Compound	System	Method	Remark	Result
gas-phase reaction AlH3(AsH3) → AlH3 + AsH3	-	CCSD(T)//PBE0-D3(BJ)	-	bond dissociation enthalpy at 298 K 42.9 kJ/mol
gas-phase reaction Zn(acac)2(AsH3) → Zn(acac)2 + AsH3	acac: acetylacetonato	ωB97M-V//PBE0-D3(BJ)	not checked against measurements; a ligand is only loosely held	bond dissociation enthalpy at 298 K 12.4 kJ/mol; Gibbs energy of reaction at 298 K and 1 bar -20 kJ/mol; Gibbs energy of reaction at 500 K and 1 bar -45 kJ/mol; Gibbs energy of reaction at 700 K and 1 bar -70 kJ/mol
gas-phase reaction CoCp(CO)(N2) → CoCp(CO) + N2	-	ωB97M-V//PBE0-D3(BJ)	this method missed its lab check; unsure, as CCSD(T) disagrees; a ground state's spin is unsure	bond dissociation enthalpy at 298 K 8.8 kJ/mol; Gibbs energy of reaction at 298 K and 1 bar -39 kJ/mol; Gibbs energy of reaction at 500 K and 1 bar -72 kJ/mol; Gibbs energy of reaction at 700 K and 1 bar -104 kJ/mol
gas-phase reaction Mo(NEtMe)4 → Mo(NEtMe)3 + NEtMe	-	PBE0-D3(BJ)	not checked against measurements	bond dissociation enthalpy at 298 K 259.0 kJ/mol; reaction entropy at 298 K and 1 bar 235 J/(mol K)
the gas-phase reaction SiCl3Br → SiCl2Br + Cl	-	r2SCAN-D4//PBE0-D3(BJ)	-	bond dissociation enthalpy at 298 K 435.5 kJ/mol
gas-phase reaction BiMe2(iBu) → BiMe2 + iBu	-	ωB97M(2)//PBE0-D3(BJ)	not checked against measurements	bond dissociation enthalpy at 298 K 211.9 kJ/mol
gas-phase reaction YCp2Me → YCp2 + Me	-	PBE0-D3(BJ)	not checked against measurements	bond dissociation enthalpy at 298 K 278.1 kJ/mol; reaction entropy at 298 K and 1 bar 142 J/(mol K)
gas-phase reaction BiCl2 → BiCl + Cl	-	ωB97M(2)//PBE0-D3(BJ)	not checked against measurements; spin-orbit coupling is treated only roughly	bond dissociation enthalpy at 298 K 256.5 kJ/mol
the gas-phase reaction Ge(NMe2)2(OH)2 → Ge(NMe2)2(OH) + OH	-	ωB97M(2)//PBE0-D3(BJ)	not checked against measurements	bond dissociation enthalpy at 298 K 439.1 kJ/mol
gas-phase reaction AlMe2(NEtMe) → AlMe(NEtMe) + Me	-	CCSD(T)//PBE0-D3(BJ)	not checked against measurements	bond dissociation enthalpy at 298 K 347.2 kJ/mol
gas-phase reaction SnF → Sn + F	-	ωB97M-V//PBE0-D3(BJ)	spin-orbit coupling is treated only roughly	bond dissociation enthalpy at 298 K 465.8 kJ/mol; Gibbs energy of reaction at 298 K and 1 bar 440 kJ/mol; Gibbs energy of reaction at 500 K and 1 bar 422 kJ/mol; Gibbs energy of reaction at 700 K and 1 bar 404 kJ/mol
gas-phase reaction GaBr3(SMe2) → GaBr3 + Me2S	-	ωB97M(2)//PBE0-D3(BJ)	this method missed its lab check	bond dissociation enthalpy at 298 K 107.5 kJ/mol
the gas-phase reaction MnCl2 → MnCl + Cl	-	ωB97M(2)//PBE0-D3(BJ)	-	bond dissociation enthalpy at 298 K 434.2 kJ/mol
gas-phase reaction RuCp(allyl)(CO) → RuCp(allyl) + CO	-	r2SCAN-D4//PBE0-D3(BJ)	this method missed its lab check	bond dissociation enthalpy at 298 K 235.3 kJ/mol
gas-phase reaction CoCp(CO)(PEt3) → CoCp(PEt3) + CO	-	ωB97M(2)//PBE0-D3(BJ)	this method missed its lab check; the functionals disagree widely; far from the other functionals	bond dissociation enthalpy at 298 K 326.9 kJ/mol
gas-phase reaction TiF4(C2H4) → TiF4 + C2H4	-	ωB97M-V//PBE0-D3(BJ)	not checked against measurements; a ligand is only loosely held	bond dissociation enthalpy at 298 K 13.8 kJ/mol; Gibbs energy of reaction at 298 K and 1 bar -19 kJ/mol; Gibbs energy of reaction at 500 K and 1 bar -43 kJ/mol; Gibbs energy of reaction at 700 K and 1 bar -67 kJ/mol
the gas-phase reaction BCl2(NCO) → BCl2 + NCO	-	PBE0-D3(BJ)	not checked against measurements	bond dissociation enthalpy at 298 K 546.7 kJ/mol; reaction entropy at 298 K and 1 bar 163 J/(mol K)
gas-phase reaction Se(tBu)2 → Se(tBu) + tBu	-	ωB97M-V//PBE0-D3(BJ)	-	bond dissociation enthalpy at 298 K 230.1 kJ/mol; Gibbs energy of reaction at 298 K and 1 bar 169 kJ/mol; Gibbs energy of reaction at 500 K and 1 bar 127 kJ/mol; Gibbs energy of reaction at 700 K and 1 bar 86 kJ/mol
the gas-phase reaction MgH2 → MgH + H	-	PBE0-D3(BJ)	not checked against measurements	bond dissociation enthalpy at 298 K 275.4 kJ/mol; reaction entropy at 298 K and 1 bar 113 J/(mol K)
gas-phase reaction Zr(MeCp)H3 → Zr(MeCp)H2 + H	-	CCSD(T)//PBE0-D3(BJ)	not checked against measurements	bond dissociation enthalpy at 298 K 311.3 kJ/mol
gas-phase reaction Ni(dmp)2 → Ni(dmp) + dmp	dmp: 3-dimethylaminopropyl	r2SCAN-D4//PBE0-D3(BJ)	not checked against measurements	bond dissociation enthalpy at 298 K 312.8 kJ/mol
gas-phase reaction Si(OMe)3(hfac) → Si(OMe)3 + hfac	hfac: hexafluoroacetylacetonato	CCSD(T)//PBE0-D3(BJ)	not checked against measurements	bond dissociation enthalpy at 298 K 470.6 kJ/mol
gas-phase reaction SiMe3(dmp) → SiMe3 + dmp	dmp: 3-dimethylaminopropyl	PBE0-D3(BJ)	not checked against measurements	bond dissociation enthalpy at 298 K 354.5 kJ/mol; reaction entropy at 298 K and 1 bar 195 J/(mol K)
the gas-phase reaction InH2(OEt) → InH2 + OEt	-	PBE0-D3(BJ)	not checked against measurements	bond dissociation enthalpy at 298 K 307.0 kJ/mol; reaction entropy at 298 K and 1 bar 162 J/(mol K)
gas-phase reaction NbCl4(OMe) → NbCl4 + OMe	-	r2SCAN-D4//PBE0-D3(BJ)	not checked against measurements	bond dissociation enthalpy at 298 K 320.4 kJ/mol
gas-phase reaction B(nPr)Cl2 → BCl2 + nPr	-	ωB97M-V//PBE0-D3(BJ)	not checked against measurements	bond dissociation enthalpy at 298 K 439.4 kJ/mol; Gibbs energy of reaction at 298 K and 1 bar 383 kJ/mol; Gibbs energy of reaction at 500 K and 1 bar 344 kJ/mol; Gibbs energy of reaction at 700 K and 1 bar 304 kJ/mol
gas-phase reaction B(tBu)Cl2 → BCl2 + tBu	-	r2SCAN-D4//PBE0-D3(BJ)	not checked against measurements	bond dissociation enthalpy at 298 K 358.6 kJ/mol
the gas-phase reaction WOF4(CO) → WOF4 + CO	-	CCSD(T)//PBE0-D3(BJ)	-	bond dissociation enthalpy at 298 K 31.6 kJ/mol
the gas-phase reaction InMe2(OAc) → InMe2 + OAc	-	PBE0-D3(BJ)	not checked against measurements	bond dissociation enthalpy at 298 K 423.1 kJ/mol; reaction entropy at 298 K and 1 bar 178 J/(mol K)
gas-phase reaction HfCl3(OiPr) → HfCl2(OiPr) + Cl	-	PBE0-D3(BJ)	not checked against measurements	bond dissociation enthalpy at 298 K 506.6 kJ/mol; reaction entropy at 298 K and 1 bar 134 J/(mol K)
gas-phase reaction TiCl → Ti + Cl	-	CCSD(T)//PBE0-D3(BJ)	a ground state's spin is unsure	bond dissociation enthalpy at 298 K 407.5 kJ/mol
the gas-phase reaction MoCl5(SMe) → MoCl5 + SMe	-	CCSD(T)//PBE0-D3(BJ)	not checked against measurements	bond dissociation enthalpy at 298 K 89.0 kJ/mol